Simulation summary

* cubic yttrium sesquioxide (Ia-3), Ge_Y-Ge_Y complex: HSE06 (remark: some electrons of Ge_Y–Ge_Y(-4) may be the host's own; the host may rearrange around Ge_Y–Ge_Y(-4); some electrons of Ge_Y(-3) may be the host's own) complex binding energy (> 0 is attractive) for EF at the CBM -0.76 eV
* Ag2PbO2 (silver plumbite) (C2/c), (20-1) surface, a half-occupied layer of PbO2 termination above 2 Ag: r2SCAN surface energy 0.75 J/m²
* AuAgTeSe3 (P21/m), point defect Sb_Se, Wyckoff position 4f (0.06, 0.01, 0.29), growth conditions most favorable for the defect: r2SCAN+rVV10 with HSE06 band edges ΔEf(q = 0) with the Fermi energy at the VBM 1.05 eV, ΔEf(q = -1) with the Fermi energy at the VBM 1.06 eV, ΔEf(q = -2) with the Fermi energy at the VBM 1.95 eV
* Hf7ZrO16 (P1), F on O's site, site 1a at 0.19 0.55 0.4, in the growth that favours it most: r2SCAN with HSE06 band edges formation energy ΔEf with the Fermi level at the center of the bandgap -1.33 eV
* zinc-blende indium monophosphide (F-43m), Cd_In-Cd_In complex: r2SCAN ε(−/2−) − Ev 0.28 eV
* (01-12) Ag2CaBaAs2 surface (P-3m1), Ag termination above As, from the bulk band edges: HSE06 ionization energy 2.93 eV
* paralaurionite (lead chloride hydroxide), point defect V_Cl: r2SCAN+rVV10 with HSE06 band edges ZPL for capture of a valence-band hole (initial charge state 0) 2.86 eV, relaxation energy for hole capture in charge state 0 1.12 eV, average phonon energy ⟨ħω⟩ for hole trapping at a defect of charge 0 30 meV, classical NMP hole-capture barrier (initial charge state 0) 0.68 eV, vertical emission energy for radiative hole capture by the 0 state 1.74 eV, luminescence band width at 300 K for capture of a hole by the defect with charge 0 0.60 eV
* Sr3IrO6 (R-3), (11-20) surface, ending in O (out of SrO2) over 2 Sr, from the bulk band edges: HSE06 ionization energy 4.66 eV
* ordered Cd0.25Zn0.75S (P-43m), point defect S_i: HSE06 (remark: further charges may be stable) ε(2+/0) − Ev 0.65 eV, Ec − ε(2+/0) 2.29 eV
* Zn2P2S6 (C2/m): r2SCAN+rVV10 exfoliation energy per unit area 16.6 meV/Å^2, layer exfoliation energy (ΔE_exf) 51 meV/atom, monolayer ionization energy 6.34 eV, monolayer electron affinity 3.63 eV
* (10-13) AlGeTe3 surface (P-31m), Te termination above Te, a half-occupied layer of Ge, Te, Al, Te and Te: r2SCAN+rVV10 ESS − EV (filled surface states) 0.15 eV, azimuthally averaged tensile surface stress 0.2 N/m
* CdNaAs (Pnma), point defect V_Na: r2SCAN with HSE06 band edges ε(0/−) − Ev 0.02 eV, Ec − ε(0/−) 0.22 eV
* ZnBaAsF (P4/nmm), point defect K_Ba, optimal growth conditions for forming the defect: r2SCAN with HSE06 band edges ΔEf(q = 0) with the Fermi energy at the VBM 0.50 eV, ΔEf(q = -1) with the Fermi energy at the VBM 0.54 eV
* AlV3O9 (C2/c), V vacancy, site 8f at 0.12 0.1 0.18: r2SCAN with HSE06 band edges (remark: further charges may be stable) ε(2+/+) − Ev 1.05 eV, Ec − ε(2+/+) 2.85 eV, ε(+/−) − Ev 2.17 eV, Ec − ε(+/−) 1.73 eV, ε(−/2−) − Ev 3.23 eV, Ec − ε(−/2−) 0.67 eV
* Au2SeBr3 (P-1): r2SCAN+rVV10 exfoliation energy per unit area 19.0 meV/Å^2, layer exfoliation energy (ΔE_exf) 98 meV/atom, monolayer ionization energy 6.58 eV
* BaRuO4 (P21/c): r2SCAN nearest-neighbour Ru–O distance 1.76 angstrom, nearest-neighbour Ba–O distance 2.72 angstrom